Calculated properties

La2Zn5Pb in Cmcm was studied in r²SCAN, where its r.m.s. velocity on the Fermi surface equals 3.61 10⁵ m/s and its middle plasma frequency divided by the lowest equals 1.3.

Within r²SCAN, orthorhombic IrLaB in Cmce, orthorhombic is found to have a r.m.s. velocity on the Fermi surface of 3.32 10⁵ m/s.